Compound  Space group  Method  Result
SrMnCr2O8  P-3m1  r2SCAN+U  minimum chromium–oxygen bond distance d_min 1.62 Å; minimum manganese–oxygen bond distance d_min 2.10 Å; minimum strontium–oxygen bond distance d_min 2.61 Å
Pd5Al  P-62m, no. 189  DFT (r2SCAN)  Pd–Pd nearest-neighbor distance 2.71 Å; minimum palladium–aluminum bond distance d_min 2.73 Å
Eu4MgTi3O12  P-1, no. 2  DFT (r2SCAN)  minimum titanium–oxygen bond distance d_min 1.91 Å; minimum magnesium–oxygen bond distance d_min 2.04 Å; minimum europium–oxygen bond distance d_min 2.37 Å
C7H8KNO3  P21/c, no. 14  r2SCAN+rVV10  minimum potassium–oxygen bond distance d_min 2.67 Å
CaAuInAl  Amm2, no. 38  DFT (r2SCAN)  minimum gold–aluminum bond distance d_min 2.64 Å; minimum gold–indium bond distance d_min 2.84 Å; minimum calcium–gold bond distance d_min 2.92 Å
C4H10ClNO  P-1, no. 2  r2SCAN+rVV10  minimum hydrogen–nitrogen bond distance d_min 1.04 Å; minimum carbon–hydrogen bond distance d_min 1.09 Å; minimum carbon–oxygen bond distance d_min 1.41 Å; minimum hydrogen–chlorine bond distance d_min 2.02 Å
Zr2TaPt  P4/mmm, no. 123  DFT (r2SCAN)  minimum zirconium–platinum bond distance d_min 2.90 Å; minimum zirconium–tantalum bond distance d_min 2.95 Å
TbDySi2O7  C2, no. 5  DFT (r2SCAN)  minimum silicon–oxygen bond distance d_min 1.62 Å; minimum dysprosium–oxygen bond distance d_min 2.25 Å; minimum terbium–oxygen bond distance d_min 2.26 Å
Rb4OsO4  C2/m, no. 12  DFT (r2SCAN)  minimum osmium–oxygen bond distance d_min 1.90 Å; minimum rubidium–oxygen bond distance d_min 2.77 Å
HfMnIr2  P4/mmm, no. 123  DFT (r2SCAN)  minimum hafnium–iridium bond distance d_min 2.75 Å; minimum manganese–iridium bond distance d_min 2.75 Å
K4P4O8N4H4·4H2O  P21/c  DFT (r2SCAN)  minimum oxygen–hydrogen bond distance d_min 0.98 Å; minimum nitrogen–hydrogen bond distance d_min 1.02 Å; minimum phosphorus–oxygen bond distance d_min 1.50 Å; minimum potassium–oxygen bond distance d_min 2.68 Å
Fe4Rh5Ir4  I4/m, no. 87  DFT (r2SCAN)  minimum iron–rhodium bond distance d_min 2.59 Å; minimum rhodium–iridium bond distance d_min 2.65 Å
Cu5Zn2Ge  I4/mmm, no. 139  DFT (r2SCAN)  minimum copper–zinc bond distance d_min 2.54 Å; Cu–Cu nearest-neighbor distance 2.56 Å; minimum copper–germanium bond distance d_min 2.56 Å
Nb3V8Sb  P3m1, no. 156  DFT (r2SCAN)  V–V nearest-neighbor distance 2.48 Å; minimum niobium–vanadium bond distance d_min 2.91 Å; minimum vanadium–antimony bond distance d_min 2.96 Å
TlMnInBr6  P-31c, no. 163  r2SCAN+U+rVV10  minimum indium–bromine bond distance d_min 2.69 Å; minimum manganese–bromine bond distance d_min 2.69 Å; minimum thallium–bromine bond distance d_min 3.25 Å
KVP2O7  P21/c, no. 14  r2SCAN+U  minimum phosphorus–oxygen bond distance d_min 1.50 Å; minimum vanadium–oxygen bond distance d_min 1.94 Å; minimum potassium–oxygen bond distance d_min 2.73 Å
In3Te2  R-3m  r2SCAN+rVV10  minimum indium–tellurium bond distance d_min 3.04 Å
La4CoGa12  Im-3m, no. 229  DFT (r2SCAN)  minimum cobalt–gallium bond distance d_min 2.52 Å; Ga–Ga nearest-neighbor distance 2.92 Å; minimum lanthanum–gallium bond distance d_min 3.13 Å
vanadium(IV) selenide  C2/m, no. 12  r2SCAN+rVV10  minimum vanadium–selenium bond distance d_min 2.47 Å
Zr2Pt2InSb  I-42d  DFT (r2SCAN)  minimum platinum–antimony bond distance d_min 2.75 Å; minimum zirconium–platinum bond distance d_min 2.75 Å; minimum platinum–indium bond distance d_min 2.78 Å
C9H8INO2S  P-1, no. 2  r2SCAN+rVV10  minimum carbon–hydrogen bond distance d_min 1.09 Å; minimum carbon–nitrogen bond distance d_min 1.16 Å; minimum carbon–oxygen bond distance d_min 1.22 Å; C–C nearest-neighbor distance 1.38 Å; minimum carbon–sulfur bond distance d_min 1.70 Å; minimum carbon–iodine bond distance d_min 2.06 Å
AgPH2S4  P1  DFT (r2SCAN)  minimum hydrogen–sulfur bond distance d_min 1.35 Å; minimum phosphorus–sulfur bond distance d_min 1.97 Å; minimum silver–sulfur bond distance d_min 2.51 Å
CoTiV4O12  C2, no. 5  r2SCAN+U  minimum vanadium–oxygen bond distance d_min 1.68 Å; minimum titanium–oxygen bond distance d_min 1.89 Å; minimum cobalt–oxygen bond distance d_min 2.08 Å
CdBiSb  P1, no. 1  r2SCAN+rVV10  Sb–Sb nearest-neighbor distance 2.86 Å; minimum cadmium–antimony bond distance d_min 2.93 Å; Bi–Bi nearest-neighbor distance 3.07 Å